DFT results

Q: What does rSCAN give for HfZr2N3 in I4/mmm (remark: doubtful: it includes the strain energy of another functional's geometry)?
A: The formation energy from the elements is -2.01 eV/atom.

Q: What does PET-OMat-S (machine-learned potential) give for WNi$_2$CoO$_6$ in R3 (pressurized to 8 GPa)?
A: The volume per atom is 10.3 Å³/atom.